Calculated properties

With r²SCAN, we obtain for the (111) face of tetragonal SnTe₃ in P4/nmm an electron work function of 4.77 eV.
Calculations on the (112) face of tetragonal BaPdGa₆ in P4/mmm with r2SCAN+rVV10 yield an electron work function of 3.69 eV.
With r²SCAN, we obtain for the (010) face of orthorhombic Sr₂Ni₂GeP in Aem2 (non-spin-polarized) an electron work function of 1.42 eV.
With r²SCAN, we obtain for the (211) face of cubic ordered CoGa₀.₅Al₀.₅ in Fm3̄m an electron work function of 4.39 eV.
With r²SCAN, we obtain for the (30-31) surface of Ni3Sn-type La3Al in P63/mmc an electron work function of 2.92 eV.
Experimentally, Ti (P63/mmc) has a work function of 4.14 eV (mean of literature values, contact potential). Calculations on the (101̄2) face of hcp Ti with r²SCAN yield an electron work function of 3.50 eV.
Calculations on the (101) face of tetragonal TiWAl₂ in I4/mmm with r²SCAN yield an electron work function of 3.87 eV.
Calculations on the (102) face of tetragonal Rh₅Cu in P4/mmm with r²SCAN yield an electron work function of 4.97 eV.
Calculations on the (110) surface of Y2Pd6B in Fm-3m with r²SCAN yield an electron work function of 4.30 eV.
With r²SCAN, we obtain for the (0001) face of hexagonal WNi₂P₄ in P6̄m2 (non-spin-polarized) an electron work function of 5.54 eV.
With r²SCAN, we obtain for the (110) face of orthorhombic SrScHf₂N₄ in Imma an electron work function of 1.44 eV.
Calculations on the (131) surface of BaIrAs2 in Cmcm with GGA-PBEsol yield an electron work function of 3.55 eV.